Calculated properties

An N atom (in C2H6N; bonded to 2 C, and to 2 W of the surface; one of 2 alike) of the adsorbed product of the step Ti(NMe2)3* → Ti(NMe2)2* + NMe2* (earlier: Ti(NMe2)4 dissociates at its bond to NMe2) on pristine W(110) (coverage 0.88 per nm²) was studied in PBEsol ΔSCF on r2SCAN+rVV10 geometries (remark: its lab check passed, but had no case like this; the product may have lower forms), where its N 1s BE (vs. E$_F$, one-point calibration to experiment) equals 398.78 eV. Within RPBE on r2SCAN geometries, Au replacing Ti (AuTi) in orthorhombic TiSi$_2$ (Cmcm, #63) (remark: not checked against measurements) is found to have a solution energy of Au relative to bulk Au and bulk Ti of 4.14 eV. Within ωB97M-V//r2SCAN+rVV10, the etch reaction ScF3(s) + 2 CH3SH(g) → ScF(SCH3)2(g) + 2 HF(g) of bulk crystalline ScF$_3$ (Pm-3m) (remark: only r2SCAN+rVV10 has a lab check's verdict) is found to have an overall energy of reaction per atom etched of 5.71 eV. Within B3LYP-D4/C-PCM, the first transition state in the aqueous cleavage of the Si-Si bond of Si(OH)3-Si(OH)3 (a cluster model of silicon) by water (3 further explicit waters, in pure water, associative path; at this point: Si-O forms and 2 H transfers) is found to have an internuclear distance of the scissile Si–Si bond to the leaving group of 2.349 Å, an imaginary frequency magnitude of 767 cm^-1, a d(Si–O) of the forming bond of 1.852 Å and an angle between the forming bond and the leaving-group bond of 91 degrees. the reaction Ni(CH2CHCH2)(Cp)* → Ni(CH2CHCH2)* + (Cp)* on Ni-terminated δ-Ni2Si(100) (axes b < a < c) precovered with 22.9 Ni per nm² (1.05 nm² cell) was studied in harmonic transition-state theory on rev-vdW-DF2 (remark: this method missed its lab check on clean surfaces' barriers; the program warned about an electronic state; may be too fast, as any rise to the separated fragments isn't counted), where its log10 of the probability of reaction per surface impingement from the gas at 300 °C equals 0.0. Within rev-vdW-DF2//r2SCAN+rVV10, the reaction O-Ge(OEt)3* + NH3 → O-Ge(NH2)(OEt)2* + EtOH (co-reactant's ligand exchange; following O-H* + Ge(OEt)4 → O-Ge(OEt)3* + EtOH; the grafted Ge is bonded to one O of the surface) on α-cristobalite SiO$_2$(101) surface with 4.9 single silanol groups/nm² (1.63 nm² cell) (remark: r2SCAN+rVV10 missed its lab check on barriers; a higher saddle may lie on the way) is found to have an activation energy E$_a$ measured from the adsorbed state of 0.75 eV, an energy of the transition state with respect to the infinitely separated reactants of 0.04 eV, an activation barrier for the reverse reaction, starting from the adsorbed products of 0.36 eV and an effective barrier with desorption included (largest climb from any state to a later one along the reaction path) of 1.22 eV. a free-standing (0001) film of 7 cation layers cut from wurtzite (P63mc) AlN (2×2 cell, with 3 × (OH⁻ added on the positive face and H⁺ added on the negative face), doped with 1 Lu for Al per 33 Å² cell, dopants in the outermost cation layer at the polarization's negative face) was studied in one-shot HSE06 on r2SCAN+rVV10 orbitals and geometries (remark: not checked against measurements), where its solution energy (taking up rock-salt LuN and giving off wurtzite AlN) equals 2.179 eV per Lu. Within DFT (r2SCAN), Sn replacing Al (SnAl) in alpha-Al$_2$O$_3$ (net spin 0 μB at charge +1 and 1 μB at charge 0) (remark: one charge is never the lowest (negative U); from an extrapolated curve; such barriers missed their lab check, and real ones can be far lower) is found to have a classical barrier to electron trapping by the defect in charge state +1, from configuration-coordinate curves of 0.02 eV. An O atom (bonded to 3 In and 1 Zn at 2.00 to 2.22 Å) in amorphous In-Ga-Zn oxide (In:Ga:Zn = 5:1:3) (defect-free, quenched sample 6) was studied in HSE06 on r2SCAN geometries (remark: such values missed their lab check; a learned potential made the glass), where its ¹⁷O quadrupolar coupling constant C_Q equals 4.87 MHz. the dissociation of adsorbed PH into adsorbed H and P on Co/Si-terminated CoSi$_2$(110) was studied in optB88-vdW//rev-vdW-DF2 (remark: the same calculation in rev-vdW-DF2 missed its lab check), where its activation barrier relative to the adsorbed reactant equals 0.25 eV. Within rev-vdW-DF2, Rh5 cluster adsorbed on the clean (-111) surface of monoclinic ZrO$_2$ (lowest form found, unreacted with the surface) (remark: the same calculation in r2SCAN+rVV10 missed its lab check) is found to have an E$_f$/atom, referenced to the bulk metal of 1.91 eV, an average energy per atom needed to remove all atoms of the cluster from the surface to vacuum as free atoms of 4.21 eV and a dissociation energy into adsorbed 3-atom and 2-atom clusters of 2.51 eV. Within ωB97M-V/C-PCM//B3LYP-D4, Si–As bond cleavage in SiF$_3$–AsH$_2$ (cluster model of As-doped Si) by aqueous HF$_2$⁻ (3 further explicit waters, etchant at 1 mol/L, associative path) (remark: this method missed its lab check; rough, as its top isn't a saddle) is found to have a Gibbs free energy barrier at 25 °C (largest rise from the reactants or any preceding minimum) of 39.8 kJ mol⁻¹ and a lg(k/s⁻¹) per bond from Eyring theory at 25 °C and c(etchant) = 1 mol/L of 5.8. Within HISS, a defect pair of antisite Si on the C sublattice and Mg replacing Si (SiC–MgSi) in 4H-SiC (on the quasi-cubic site of C and the quasi-cubic site of Si, net spin 2 μB at charge +2 and 1 μB at charge +1, in a metastable form at charge +1) (remark: one charge is never the lowest (negative U); it has rearranged away from the named sites; such values missed their lab check) is found to have a vertical optical emission energy, conduction band to defect, charge +2 before capture of 0.93 eV, a vertical optical ionization energy, electron to the conduction band, initial charge state +1 of 1.72 eV, a vertical photoluminescence energy for hole capture at charge +1 of 1.96 eV and a vertical optical ionization energy, hole to the valence band, initial charge state +2 of 2.75 eV. An O atom (bonded to 2 Ga and 2 Zn; to 1 Ga and 2 Zn without the defect; 2.95 Å from the defect) at interstitial H (charge -1; as H on metal; nearest metals Ga at 1.5 Å, Ga at 2.6 Å, Zn at 2.9 Å, Zn at 3.0 Å and Ga at 3.1 Å) in amorphous gallium zinc oxide with an atomic Ga:Zn ratio of 1:2 was studied in LAK on r2SCAN geometries (remark: such values missed their lab check; a learned potential made the glass; usually not the lowest form at this charge; includes a lasting rearrangement of the glass), where its ¹⁷O quadrupolar coupling constant C_Q equals 2.96 MHz. Within HSE06+rVV10 on r2SCAN+rVV10 geometries, one Mn atom on free-standing pristine monolayer 1H-WSe$_2$, at 6% biaxial tension (where it lands, in a periodic sheet of 81 atoms) (remark: the spin state depends on the k-mesh) is found to have a HOMO energy relative to the vacuum level on the atom's side of -4.64 eV and a bottom empty electronic level, measured from the vacuum level on the side where the atom sits of -4.34 eV. The reaction O(surface) + 2 HBr(g) → 2 Br(surface) + H2O(g) on bare anatase TiO$_2$(001) after bromine-for-oxygen substitution (7.0 O nm⁻² replaced, Br:O exchange ratio 2:1) (1.28 nm² cell) was studied in rev-vdW-DF2//r2SCAN+rVV10 (remark: not checked against measurements; a rebuilt layer, which a real surface needn't reach; the starting surface has a lower form), where its mean reaction energy between zero coverage and this coverage equals -0.83 eV and its mean reaction energy between 5.5 nm⁻² and this coverage equals 0.12 eV. Within BEEF-vdW on rev-vdW-DF2 geometries, an ordered monolayer of the carboxylic acid C19H38O2 (R-COOH → RCOO* + ½ H2, R = octadecyl) on pristine Cu(110) (4.46 molecules per nm², 2 per cell) (remark: not checked against measurements; a thicker slab binds a little more weakly) is found to have a grafting energy per molecule from the vapour onto the ungrafted surface (favourable when negative) of -2.18 eV. The Ni_Mo + C_i defect complex in cubic Mo (Im-3m, #229) (108-site supercell, 1.96 Å apart, sharing 4 host neighbours, C beside 4 Mo) was studied in RPBE on rescaled r2SCAN geometries (remark: not checked against measurements; the interaction reaches far, so further shells and periodic images may matter), where its E$_{bind}$ (> 0 attractive, < 0 repulsive) equals 0.036 eV. Within PBEsol ΔSCF on r2SCAN+rVV10 geometries, a C atom (bonded to 3 H and N; one of 8 alike) of intact adsorbed Zr(NMe2)4 on bare RuAl(110) (coverage 1.00 per nm²) (remark: not checked against measurements) is found to have a core-level C 1s binding-energy shift (relative to C bonded to 3 H and N in gaseous Zr(NMe2)4, a mean over 8 such atoms, after adding the adsorbate-free surface's work function) of -0.65 eV. Within harmonic transition-state theory on rev-vdW-DF2, Ir(acac)(CO)$_2$* → Ir(CH$_3$C(O)CC(CH$_3$)O)(CO)$_2$* + H* on Ir(211) with 2.2 preadsorbed Si atoms per nm² (1.82 nm² cell, acac: acetylacetonate) (remark: this method missed its lab check on clean surfaces' barriers; may be too fast, as any rise to the separated fragments isn't counted) is found to have a log10(k$_1$/s⁻¹), forward step, T = 200 °C of 8.8, a log10(k$_1$/s⁻¹), forward step, T = 300 °C of 9.9, a log10(k$_1$/s⁻¹), forward step, T = 400 °C of 10.7 and a log10 of the probability of reaction per surface impingement from the gas at 300 °C of 0.0. Within RPBE, diffusion of the pair of substitutional Al and a vacancy on Si sites along the Σ11 (113)[1-10] symmetric tilt grain boundary in fluorite NiSi2 (remark: not checked against measurements) is found to have a segregation energy relative to the same defect in bulk NiSi$_2$ (negative = favourable) of -0.75 eV. An O atom (bonded to 2 In and 1 Zn; 2.80 Å from the defect) at an O vacancy with one H 2.6 Å away (charge -1; as H on metal; the missing O was bonded to 2 In and 1 Zn; the metals nearest to the vacant site are Zn at 1.7 Å, In at 1.7 Å, In at 1.9 Å, In at 3.2 Å and Zn at 3.7 Å) in amorphous indium zinc oxide with an atomic In:Zn ratio of 1:2 was studied in DFT (r2SCAN) (remark: not checked against measurements; a learned potential made the glass; metals trap two of the electrons, and in HSE06 such forms are almost never as stable as charge +1; without the cell's charged background, about 0.2 eV higher per unit of positive charge; with the core hole its sign may differ), where its initial-state contribution to the O 1s binding energy shift from the average over O atoms in the defect-free film equals 0.04 eV and its initial-state chemical shift of the O 1s XPS binding energy from the same atom's defect-free value equals 0.19 eV. An ordered monolayer of the sulfonic acid C8H18O3S (R-SO3H → RSO3* + H*, R = octyl, H* on a surface anion) on uncovered (0001) surface of the hexagonal phase of La$_2$O$_3$ was studied in rev-vdW-DF2 (remark: this kind of calculation missed its lab check; at one density or more, includes a rearrangement of the surface), where its packing density with the lowest energy per molecule among 2.99, 3.74 and 4.99 equals 3.74 molecules/nm². Ti on Mo at the coincident-site interface of tetragonal MoSi$_2$ (110) and bcc Ta (110) (one solute atom per 1.06 nm², matched at 3:7 surface cells, rotated by 24.7°, Ta strained by 1.4% and -3.1%) was studied in DFT-PBEsol (remark: the same calculation in r2SCAN missed its lab check; an idealized interface, with no sites tried inside the Ta; the conductor would break within itself first), where its Rice-Wang change in work of separation per solute atom, solute on the MoSi$_2$ fracture surface (negative if embrittling) equals -0.49 eV. Si on Al's site next to Te on As's site in zinc-blende AlAs (F-43m) (charge 0, atom: Te with 3 Al at 2.63 to 2.64 Å, part of the defect) was studied in DFT (r2SCAN), where its ground-state Bader charge of Te equals -1.33 e. Within RPBE on rescaled r2SCAN geometries, F trapped at a vacancy of Nb in NbB2 (P6/mmm) (F next to 1 B, host B displaced off the lattice sites) (remark: not checked against measurements; the real crystal is probably full of vacancies, unlike this ideal one) is found to have an E$_b$ of interstitial F to the vacancy (no ZPE, E$_b$ > 0 for attraction) of 3.37 eV and an energy released when the vacancy captures an interstitial F atom (positive if exothermic, with r²SCAN zero-point correction) of 3.36 eV. Within transition-state theory on r2SCAN+rVV10, the ligand transfer O* + MoF6 → O-MoF5* + F*, which hands F to a top Mg atom (originally bonded to 5 O) on bare MgO(100) (1.41 nm² cell) (remark: not checked against measurements; a higher saddle may lie on the way; a lower path may exist; the path was followed in a higher electronic state) is found to have a lg(k/s⁻¹) at 150 °C, reactant already adsorbed of -4.9, a lg(k/s⁻¹) at 250 °C, reactant already adsorbed of -1.2 and a lg(k/s⁻¹) at 350 °C, reactant already adsorbed of 1.3. Within PBEsol on r2SCAN+rVV10 geometries, perovskite SrHfO3 with 1 Mg for Hf and 1 W for Hf in 8 formula units (lowest arrangement found, stress-free, space group P-1, pseudocubic axes a ≤ b ≤ c) (remark: not checked against measurements) is found to have an avg. W Born effective charge (BEC, aa component) of 8.03 e, a site-averaged b-axis Born effective charge of tungsten of 8.14 e, a mean tungsten Born dynamical charge along c of 6.48 e, an avg. Mg Born effective charge (BEC, aa component) of 2.37 e, a site-averaged b-axis Born effective charge of magnesium of 2.38 e and a mean magnesium Born dynamical charge along c of 2.74 e. Within r2SCAN ΔSCF, a defect pair of S replacing O and Cl replacing O (SO–ClO) in monoclinic Ga$_2$O$_3$ (charge +1, on the O site with 3 Ga at 1.84 to 1.94 Å, atom: Cl with 3 Ga at 2.26 to 2.47 Å and 3 O at 2.82 to 2.91 Å, part of the defect) (remark: such values missed their lab check, which had only other elements) is found to have a ΔE$_B$(Cl 2p) relative to Cl_O (q = +1) of -0.09 eV, an initial-state term of ΔE$_B$(Cl 2p) (reference: Cl on the O site, defect charge +1) of -0.05 eV and a Cl 2p XPS shift due to final-state effects (referenced to chlorine substituting for oxygen in the +1 charge state) of -0.04 eV. wurtzite AlN with Ca on 8.33% of the cation sites and Zr on 8.33% of the cation sites ((0001) film at -2% biaxial strain, one quasi-random Al40Ca4Zr4N48 cell, uniform polarization reversal through the layered hexagonal structure) was studied in r2SCAN+rVV10 (remark: not checked against measurements), where its polarization switching barrier equals 507.7 meV per formula unit, its relative energy of the reversed state (initial state = 0, dopants not redistributed) equals 18.1 meV per formula unit and its P$_s$ along c (ΔP/2) equals 133.0 μC/cm². A free-standing [110] NW (diameter 0.56 nm) of tetragonal Al$_3$Zr (I4/mmm, #139) (D023 structure, 8 atoms per repeat, as Al6Zr2) was studied in RPBE on rescaled r2SCAN geometries (remark: partly reconstructed from the ideal cut), where its N(E$_F$) equals 0.484 states/(eV atom). InGaZnO$_4$:B (R3m, 25% substitution on the Zn site, [B] = 3.1×10²¹ cm⁻³) (crystal with Ga and Zn in separate layers, periodic array of neutral dopants, at the undoped r2SCAN lattice, site symmetry m, no spin-orbit coupling) was studied in DFT (r2SCAN) (remark: the same calculation in HSE06 missed its lab check; the host is distorted throughout the cell; another form is close in energy, and other methods may prefer it), where its calculated host band gap change from the same number of free electrons alone (jellium countercharge, no dopant atoms) equals -0.003 eV, its optical bandgap increase of the undoped host with as many excess electrons in a homogeneous neutralizing background equals 1.999 eV, its electron effective mass from the plasma frequency (undoped host in jellium, same n) equals 0.656 m_0 and its intraband plasma frequency of the pure host at equal electron doping with a homogeneous neutralizing background equals 2.54 eV.